Simulation summary

According to SevenNet-l3i5 (machine-learned potential), tetragonal LiNi2Al [P4/mmm] has a lowest Γ-point phonon frequency excluding acoustic modes (imaginary reported as negative) of 171.8 cm-1.
At the SevenNet-l3i5 (machine-learned potential) level, tetragonal Ta2Ni2AlIn [P-4m2] shows a lowest Γ-point phonon frequency excluding acoustic modes (imaginary reported as negative) of 75.51 cm-1.
At the MACE-MPA-0 (machine-learned potential) level, tetragonal RbCuMnTe2 [I-4m2] shows a lowest Γ-point phonon frequency excluding acoustic modes (imaginary reported as negative) of 50.21 cm-1.
At the hybrid DFT (HSE06) level, tetragonal LuNiGa5 [P4/mmm] shows a lowest Γ-point phonon frequency excluding acoustic modes (imaginary reported as negative) of 88.28 cm-1.
According to hybrid DFT (HSE06), tetragonal TaPtNi2 [P4/mmm] has a lowest Γ-point phonon frequency excluding acoustic modes (imaginary reported as negative) of 101.7 cm-1.
At the hybrid DFT (HSE06) level, rhombohedral Ni3Au2Ga2 [R-3m] shows a lowest Γ-point phonon frequency excluding acoustic modes (imaginary reported as negative) of 60.31 cm-1.
At the MACE-MPA-0 (machine-learned potential) level, cubic VCu7 [Fm-3m] shows a lowest Γ-point phonon frequency excluding acoustic modes (imaginary reported as negative) of 86.72 cm-1.
According to DFT (LDA), Al3N2As [I-4m2] has a lowest Γ-point phonon frequency excluding acoustic modes (imaginary reported as negative) of 131.6 cm-1.
According to PET-OMAD-S (machine-learned potential), InGa3Sb2As2 [P3m1] has a lowest Γ-point phonon frequency excluding acoustic modes (imaginary reported as negative) of 30.51 cm-1.
At the PET-MAD-S 1.6 (machine-learned potential) level, tetragonal Sr4ZnCd [P4/nmm] shows a lowest Γ-point phonon frequency excluding acoustic modes (imaginary reported as negative) of 20.72 cm-1.
At the DFT-PBEsol level, trigonal Bi2SiN2O2 [P-3m1] shows a lowest Γ-point phonon frequency excluding acoustic modes (imaginary reported as negative) of 62.99 cm-1, an energy at which optical absorption first reaches 10 per micrometre of 2.043 eV, a R(589 nm) of 29.76 %, a 589 nm refractive index of 3.303, an absorption index k at 589 nm of 0.542 and a 193 nm refractive index of 1.801.
At the BEEF-vdW level, Al3S2 [R-3m] shows a lowest Γ-point phonon frequency excluding acoustic modes (imaginary reported as negative) of 34.90 cm-1.
According to PET-OMat-S (machine-learned potential), trigonal Ga3Al3N4P2 [P3m1] has a lowest Γ-point phonon frequency excluding acoustic modes (imaginary reported as negative) of 62.01 cm-1.
According to DFT-PBEsol, Mg3ZnO4 [Pmmm] (-1% biaxial strain in the (100) plane) has a lowest Γ-point phonon frequency excluding acoustic modes (imaginary reported as negative) of 155.2 cm-1, an average high-frequency dielectric constant of 3.604 and a n∞ (orientational average) of 1.898.
At the PET-OMAD-S (machine-learned potential) level, Pd3Al [I4/mmm] shows a lowest Γ-point phonon frequency excluding acoustic modes (imaginary reported as negative) of 130.6 cm-1.
According to PET-MAD-S 1.6 (machine-learned potential), trigonal BeZn5Se2Te4 [P3m1] has a lowest Γ-point phonon frequency excluding acoustic modes (imaginary reported as negative) of 29.89 cm-1.
At the PET-MAD-S 1.6 (machine-learned potential) level, trigonal HfTi3Bi2P2 [P3m1] shows a lowest Γ-point phonon frequency excluding acoustic modes (imaginary reported as negative) of 72.99 cm-1.
According to SevenNet-0 (machine-learned potential), NbIr2 [Cmcm] (remark: doubtful: it relaxed to a cell whose proportions differ from the given one's by over 8%) has a lowest Γ-point phonon frequency excluding acoustic modes (imaginary reported as negative) of 61.81 cm-1.
According to PET-OMat-S (machine-learned potential), monoclinic Nb5Ag3 [C2/m] has a lowest Γ-point phonon frequency excluding acoustic modes (imaginary reported as negative) of 33.39 cm-1.
At the PET-OMat-S (machine-learned potential) level, trigonal CsRbPdSi2 [P3m1] shows a lowest Γ-point phonon frequency excluding acoustic modes (imaginary reported as negative) of 25.69 cm-1.
At the r2SCAN+D3(BJ) level, C4H16Cl4FeN2 [P21/c] (at 0.5 GPa) shows a lowest Γ-point phonon frequency excluding acoustic modes (imaginary reported as negative) of 33.63 cm-1.
At the PET-OMat-S (machine-learned potential) level, triclinic Cd2HgSnTe4 [P1] shows a lowest Γ-point phonon frequency excluding acoustic modes (imaginary reported as negative) of 25.38 cm-1.
According to PET-OMat-S (machine-learned potential), tetragonal Ni4FeGa5 [P4/mmm] has a lowest Γ-point phonon frequency excluding acoustic modes (imaginary reported as negative) of 65.97 cm-1.
At the r2SCAN+D4 level, tetragonal LaCuOSe [P4/nmm] shows a lowest Γ-point phonon frequency excluding acoustic modes (imaginary reported as negative) of 44.66 cm-1, an average high-frequency dielectric constant of 7.164 and a n∞ (orientational average) of 2.676.
At the GFN1-xTB (tight binding) level, hcp Cu (+4.5% (0001) biaxial strain, out-of-plane dimension fixed) shows a lowest Γ-point phonon frequency excluding acoustic modes (imaginary reported as negative) of 61.15 cm-1.
According to DFT-PBEsol, orthorhombic Zn3HgSe4 [Pmm2] has a lowest Γ-point phonon frequency excluding acoustic modes (imaginary reported as negative) of 30.49 cm-1.
According to SevenNet-0 (machine-learned potential), orthorhombic Nb15Co [Cmmm] has a lowest Γ-point phonon frequency excluding acoustic modes (imaginary reported as negative) of 49.40 cm-1.
According to PET-OMat-S (machine-learned potential), AgCu4NiIn2 [Pm] has a lowest Γ-point phonon frequency excluding acoustic modes (imaginary reported as negative) of 54.33 cm-1.
According to DFT-PBEsol, Pb2NbIrO6 [Fm-3m] has a lowest Γ-point phonon frequency excluding acoustic modes (imaginary reported as negative) of -134.7 cm-1 and a birefringence n∥ − n⊥ relative to the optic axis of 0.000.
At the MACE-MPA-0 (machine-learned potential) level, tetragonal HfPt2NiGe2 [P-4m2] shows a lowest Γ-point phonon frequency excluding acoustic modes (imaginary reported as negative) of 45.21 cm-1.
At the PET-MAD-S 1.6 (machine-learned potential) level, tetragonal MoAl4 [I4/m] shows a lowest Γ-point phonon frequency excluding acoustic modes (imaginary reported as negative) of 215.9 cm-1.
At the PET-OMat-S (machine-learned potential) level, HfZr2In [P4/mmm] shows a lowest Γ-point phonon frequency excluding acoustic modes (imaginary reported as negative) of 116.0 cm-1.